- tetragonal BiBrO: rev-vdW-DF2 average electron effective mass 0.40 m_e